Task: estimate the PET-MAD-S 1.6 (machine-learned potential) result for Sc2PBr [P4/mmm].
Answer: ΔH<sub>f</sub> -1.06 eV/atom

Q: What does PET-OMat-S (machine-learned potential) give for TiTaSi<sub>4</sub> [Amm2]?
A: The ΔH<sub>f</sub> is -0.44 eV/atom.

Q: What does DFT (r2SCAN) give for Re<sub>3</sub>P [I-42m]?
A: The ΔH<sub>f</sub> is -0.06 eV/atom.

Task: estimate the MACE-MPA-0 (machine-learned potential) result for CdIn4As4O [R3m].
Answer: ΔH<sub>f</sub> -0.37 eV/atom

Task: estimate the r²SCAN+rVV10 result for rock salt GeC.
Answer: ΔH<sub>f</sub> 1.22 eV/atom

Q: What does PET-OMat-S (machine-learned potential) give for ordered Hf<sub>0.5</sub>Ti<sub>0.5</sub>Si [R-3m]?
A: The ΔH<sub>f</sub> is -0.49 eV/atom.

Task: estimate the LAK result for Sr<sub>3</sub>O<sub>2</sub>Se [P-3m1].
Answer: ΔH<sub>f</sub> -2.63 eV/atom

Task: estimate the WC result for LiGaSe<sub>2</sub> [Pna2<sub>1</sub>] (remark: doubtful: it includes the strain energy of another functional's geometry).
Answer: ΔH<sub>f</sub> -0.88 eV/atom

Task: estimate the DFT (PBEsol) result for BaSnO<sub>3</sub> [R32] (remark: doubtful: it includes the strain energy of another functional's geometry).
Answer: ΔH<sub>f</sub> -2.08 eV/atom

Q: What does DFT (PBE) give for CuGaBiI [P6<sub>3</sub>mc]?
A: The ΔH<sub>f</sub> is 0.17 eV/atom.

Q: What does DFT (PBE) give for ordered PbGe<sub>0.5</sub>Si<sub>2.5</sub> [Cmm2]?
A: The ΔH<sub>f</sub> is 0.29 eV/atom.

Task: estimate the DFT (PBEsol) result for Na<sub>2</sub>LiBi<sub>3</sub>S<sub>6</sub> [P2/m] (remark: doubtful: it includes the strain energy of another functional's geometry).
Answer: ΔH<sub>f</sub> -0.70 eV/atom

Q: What does r²SCAN+D3(BJ) give for ordered Mg<sub>0.5</sub>Hg<sub>0.5</sub>I<sub>2</sub> [P-4m2] (remark: doubtful: it includes the strain energy of another functional's geometry)?
A: The ΔH<sub>f</sub> is -1.02 eV/atom.

Task: estimate the DFT (PBEsol) result for SrAl<sub>2</sub>HfO<sub>6</sub> [R32] (remark: doubtful: it includes the strain energy of another functional's geometry).
Answer: ΔH<sub>f</sub> -3.11 eV/atom

Task: estimate the MACE-MPA-0 (machine-learned potential) result for Rb<sub>2</sub>SnBr<sub>4</sub>Cl<sub>2</sub> [I4/mmm].
Answer: ΔH<sub>f</sub> -1.46 eV/atom

Task: estimate the PET-MAD-S 1.6 (machine-learned potential) result for InBSBr4 [F-43m].
Answer: ΔH<sub>f</sub> -0.07 eV/atom